First-principles data

- 3C-SiC in F-43m, N on C's site, charge +1, no free-carrier scattering, 1e20 defects/cm³: PBEsol (partly with r²SCAN force constants) + T-matrix and Boltzmann transport (remark: the same calculation in r2SCAN missed its lab check on dopants that give free carriers; the change in the bonds probably reaches beyond the atoms calculated) mean phonon-defect scattering rate from the mass change alone (2 THz) 0.00038 ns⁻¹, mean phonon-defect scattering rate from the mass change alone (3 THz) 0.0020 ns⁻¹, mean phonon-defect scattering rate from the mass change alone (4 THz) 0.0068 ns⁻¹, mean phonon-defect scattering rate from the mass change alone (6 THz) 0.043 ns⁻¹, mean phonon-defect scattering rate from the mass change alone (8 THz) 0.20 ns⁻¹, mean phonon-defect scattering rate from the mass change alone (12 THz) 0.18 ns⁻¹
- β-gallia, Sb replacing Ga (SbGa), octahedral Ga site, neutral, 1e20 defects/cm³: PBEsol (partly with r²SCAN force constants) + T-matrix and Boltzmann transport (remark: the same calculation in r2SCAN missed its lab check; the longest shear waves are probably too slow) mean phonon-defect scattering rate from the mass change alone (1 THz) 0.056 ns⁻¹
- corundum (aluminium oxide), Sb replacing Al (SbAl), charge +2, no free-carrier scattering, 1e20 defects/cm³: HSE06 (partly with r²SCAN force constants) + T-matrix and Boltzmann transport (remark: the same calculation in r2SCAN missed its lab check on dopants that give free carriers) mean phonon-defect scattering rate from the mass change alone (2 THz) 1.3 ns⁻¹, mean phonon-defect scattering rate from the mass change alone (3 THz) 12 ns⁻¹, mean phonon-defect scattering rate from the mass change alone (4 THz) 110 ns⁻¹, mean phonon-defect scattering rate from the mass change alone (6 THz) 140 ns⁻¹, mean phonon-defect scattering rate from the mass change alone (8 THz) 75 ns⁻¹, mean phonon-defect scattering rate from the mass change alone (12 THz) 41 ns⁻¹
- ZnInGaO4 in R3m, La on Zn's site, ordered model, charge +1, no free-carrier scattering, 1e20 defects/cm³: PBEsol (partly with r²SCAN force constants) + T-matrix and Boltzmann transport (remark: the same calculation in r2SCAN missed its lab check on dopants that give free carriers; the real, disordered material conducts heat much less well) mean phonon-defect scattering rate from the mass change alone (0.5 THz) 0.0074 ns⁻¹, mean phonon-defect scattering rate from the mass change alone (1 THz) 0.15 ns⁻¹, mean phonon-defect scattering rate from the mass change alone (1.5 THz) 1.1 ns⁻¹, mean phonon-defect scattering rate from the mass change alone (2 THz) 9.8 ns⁻¹, mean phonon-defect scattering rate from the mass change alone (3 THz) 48 ns⁻¹, mean phonon-defect scattering rate from the mass change alone (4 THz) 32 ns⁻¹